When a neutral lead vacancy (site 2 of 4) in Pb7HgTe8 (Pmmm, #47) (relative to the pure elements, supercell of 32 atoms) is calculated with PET-OMAD-S (machine-learned potential), the E_f is 1.67 eV.
We ran DFT (PBEsol) on a nitrogen-on-oxygen substitution (next to 2 Ta) in Ba2FeTaO6 (P4/mmm, #123) (sublattice concentration 1/24) (remark: not the ground state) and found that its mean density of states in a window of roughly ±0.4 eV centred on E_F is 0.218 states/eV per atom, its DOS spin polarization near E_F is -33.40 % and its maximum local spin moment is 3.254 μB.
When a cadmium-on-gold substitution in YAuAl (Pnma, #62) (sublattice concentration 1/8) is calculated with DFT (PBEsol), the mean density of states in a window of roughly ±0.4 eV centred on E_F is 0.549 states/eV per atom.
When a neutral selenium vacancy in Hg3ZnS2Se2 (Pmm2, #25) (relative to the pure elements, supercell of 32 atoms) is calculated with DFT (PBEsol), the E_f is 1.52 eV.
We ran TM on the (110) face of baddeleyite-type HfO2 (3.6 Å thick) and found that its electron affinity χ is 2.66 eV. Experimentally, HfO2 (phase not stated) has an electron affinity of 2.7 eV.
When GeSi2O6 (C2/c, #15) is calculated with DSH, the calculated largest energy gap near the Fermi level is 9.755 eV and the calculated HOMO-LUMO gap is 9.755 eV.
We ran DFT (r2SCAN) on YPt2Ni3 (P6/mmm, #191) and found that its lattice parameter a is 5.042 Å, its c lattice constant is 4.182 Å, its D_calc is 11.82 g cm⁻³, its mean nearest-neighbour distance is 2.595 Å and its mean Y–neighbor distance (18 nearest neighbors) is 3.154 Å.
We ran DFT (r2SCAN) on Li2MgCoN2 (R3m, #160) (remark: not the ground state) and found that its calculated band gap E_g is 0.21 eV.
We ran hybrid DFT (HSE06) on the (001) surface of β-BiFeO3 (Pnma) (5.4 Å film) (remark: not the ground state) and found that its maximum local spin moment is 3.976 μB.
When CdZn2S3 (P31m) is calculated with DFT (PBEsol), the calculated minimum vertical band gap is 1.604 eV.
We ran hybrid DFT (HSE06) on Y2Rh4AlGe3 (P-4m2) and found that its mean density of states in a window of roughly ±0.4 eV centred on E_F is 0.476 states/eV per atom.
We ran MS-B86bl on As2Te5 (C2/m, #12) and found that its mean density of states in a window of roughly ±0.4 eV centred on E_F is 0.203 states/eV per atom.
When a (0001) slab of Pt2Cu (approximately 13 Å thick, with Au on the outermost Pt sites) is calculated with MS0 (remark: doubtful), the electron work function is 5.05 eV.
We ran DFT (PBEsol) on Br substituting for Te in Nb3Te (Pm-3n) (1 in 16) and found that its ΔE_sub is 2.20 eV.
When the (110) face of Sc2Au3Ag (P4mm, #99) (5.0 Å thick) is calculated with PET-OMAD-S (machine-learned potential), the surface energy σ is 1.15 J/m2.
We ran LDA (VWN) on Sr3PtAl2InSn2 (Amm2) and found that its mean density of states in a window of roughly ±0.4 eV centred on E_F is 0.462 states/eV per atom.
When the (100) face of Mg2IrSi2 (P4/mbm, #127) (15.5 Å thick) is calculated with r2SCAN+SOC, the mean density of states in a window of roughly ±0.2 eV centred on E_F is 0.359 states/eV per atom.
We ran DFT (r2SCAN) on Sc4Pd4SnPb (P4/m) and found that its D_calc is 8.017 g cm⁻³, its mean nearest-neighbour distance is 2.804 Å, its lattice parameter a is 7.620 Å, its c lattice constant is 3.322 Å, its mean Sn–neighbor distance (14 nearest neighbors) is 3.185 Å and its mean Pb–neighbor distance (14 nearest neighbors) is 3.233 Å.
We ran DFT (PBEsol) on the (100) surface of V2WCr3 (Cmmm) (6.2 Å film) and found that its surface energy σ is 3.49 J/m2.
We ran BEEF-vdW on the (001) face of EuH2 (Pnma, #62) (13.8 Å thick) (remark: doubtful: it includes the strain energy of another functional's geometry) and found that its surface energy σ is 0.75 J/m2.
We ran MACE-MPA-0 (machine-learned potential) on the (100) face of HfAuN (I4/mmm, #139) (5.8 Å thick) and found that its surface energy σ is 1.40 J/m2.
When the (0001) face of MgAg3 (P63/mmc, #194) (9.5 Å thick) is calculated with DFT (r2SCAN) (remark: doubtful), the mean density of states in a window of roughly ±0.2 eV centred on E_F is 0.330 states/eV per atom.
We ran hybrid DFT (HSE06) on the (311) face of fluorite CaF2 (4.9 Å thick) and found that its mean nearest-neighbour distance is 2.148 Å, its extent of the slab's atomic coordinates along the surface normal is 3.710 Å and its smallest interatomic separation is 2.099 Å.
When a neutral Zn interstitial in SrZn2P2 (P-3m1) (30-atom cell) is calculated with PBEsol+U, the calculated HOMO-LUMO gap is 0.000 eV.